DFT results

Calculations on CuRhSnTi (110) in F4̄3m, No. 216 (d_slab = 8.8 Å) with TM yield a calculated band-gap energy of 0.00 eV.
With MACE-MPA-0 (machine-learned potential), we obtain for AlGe₂V₈ in C2/m, No. 12 a Voigt–Reuss–Hill shear modulus of 67.18 GPa, a modulus of elasticity (Hill average) of 178.2 GPa, an isotropic Poisson ratio (VRH) of 0.326, a longitudinal wave velocity of the polycrystalline aggregate of 6.373 km s⁻¹, an isotropic aggregate VS of 3.236 km s⁻¹ and a Debye temperature from elastic constants of 451.9 K.
Calculations on a gallium-for-zinc substitution (next to 1 Se and 3 Te) in ordered ZnSe₀.₅Te₀.₅ in P3m1, No. 156 (1 in every 18 substituted) with TASK yield a calculated width of the largest electronic gap close to EF of 1.803 eV and a calculated occupied-unoccupied gap of 0.000 eV. Experiment gives undoped ZnSe0.5Te0.5 (alloy, F-43m) a band gap of 2.3 eV.
Calculations on a chromium-for-niobium substitution in NbSbTa₂ in P4₂/mmc, No. 131 (1 in every 8 substituted) with DFT-r2SCAN yield a D(E) averaged from about 0.4 eV below to about 0.4 eV above EF of 0.455 states/eV per atom.
With DD-RSH-CAM, we obtain for an oxygen-for-nitrogen substitution in C₂CsI₃N₂ in Pmmn, No. 59 (1 in every 8 substituted) a calculated occupied-unoccupied gap of 3.021 eV, a total magnetic moment per cell of 1 μB and a maximum site-projected spin moment of 0.428 μB.
With MACE-MPA-0 (machine-learned potential), we obtain for a sulfur-for-selenium substitution (8-fold site) in Pd₃Se₂ in Cmcm, No. 63 (1 in every 12 substituted) a substitution energy of 0.32 eV.
With optPBE-vdW, we obtain for Co₃Mo (100) in Pmmn, No. 59 (d_slab = 6.0 Å) a work function φ of 5.10 eV.
Calculations on a neutral silver-on-scandium antisite in AgFeSc₂ in P4/mmm, No. 123 (pure-element reservoirs, 32-atom supercell) with DFT-HSE06 (remark: doubtful: it includes the strain energy of another functional's geometry) yield an E_form of 1.79 eV.
With DFT-HSE06, we obtain for a neutral strontium vacancy defect (site 2 of 3) in Au₃Sr₇ in P6₃mc, No. 186 (supercell size: 40 atoms) a D(E) averaged from about 0.4 eV below to about 0.4 eV above EF of 0.635 states/eV per atom.
Calculations on LaCsSeTe in R3m with DFT-PBEsol yield a cell volume per atom of 38.1 Å3/atom.
Calculations on Cl substituting for Se (site 1 of 2) in Cd5SSe2Te2 in Cm (1 in 6) with DFT-PBEsol yield a calculated width of the largest electronic gap close to EF of 0.367 eV and a calculated occupied-unoccupied gap of 0.000 eV.
Calculations on ordered In₀.₅Al₀.₅Se in I4/mcm, No. 140 with SG4 yield a formation energy of -0.63 eV/atom.
With MN15-L, we obtain for BiMo₂N₆Y in C2/c, No. 15 an electron effective mass of 0.71 m0.
Calculations on Cu₃Zr (0001) in P6₃/mmc, No. 194 (d_slab = 8.4 Å) with MEAM (force field) yield a surface energy σ of 1.41 J/m^2.
Calculations on a neutral gold vacancy defect in AuBaSn in Imm2, No. 44 (supercell size: 24 atoms) with DFT-r2SCAN yield a D(E) averaged from about 0.4 eV below to about 0.4 eV above EF of 0.282 states/eV per atom.
With DFT-HSE06, we obtain for InMg₅ (100) in Amm2, No. 38 (d_slab = 4.8 Å) a calculated band-gap energy of 0.00 eV.
With rev-vdW-DF2, we obtain for Cs₂LiSb (010) in Cmcm, No. 63 (d_slab = 8.7 Å) an ionization potential (IP) of 1.70 eV.
Calculations on a neutral indium-on-gallium antisite (next to 2 P and 2 Sb) in Ga₂InP₂Sb in Cm, No. 8 (pure-element reservoirs, 36-atom supercell) with DFT (LDA) (remark: doubtful: it includes the strain energy of another functional's geometry) yield an E_form of 0.28 eV.
Calculations on AlGa₂Mn₃ (100) in Cmmm, No. 65 (d_slab = 3.8 Å) with HISS yield a D(E) averaged from about 0.2 eV below to about 0.2 eV above EF of 0.266 states/eV per atom, a spin polarization P close to the Fermi level of 27.65 % and a maximum site-projected spin moment of 4.337 μB.
Calculations on the (010) surface of FePt3Ni4 in Immm (9.4 Å film) with DFT-HSE06 yield a calculated band-gap energy of 0.00 eV.
With MGGAC, we obtain for the (110) surface of MgSc2Hf in P4/mmm (4.5 Å film) a work function φ of 3.36 eV.
With r2SCAN-L, we obtain for I₄In₂Sr (110) in C2/m, No. 12 (d_slab = 13.3 Å) (remark: doubtful: it includes the strain energy of another functional's geometry) a surface energy σ of 0.16 J/m^2.
With DFT-HSE06, we obtain for Si₄Ta₃Zr₂ in P2₁/c, No. 14 a D(E) averaged from about 0.4 eV below to about 0.4 eV above EF of 0.279 states/eV per atom.
With MACE-MPA-0+D3(BJ) (machine-learned potential), we obtain for AuCuGa₂O₄ in P6̄m2, No. 187 a cell volume per atom of 11.7 Å3/atom.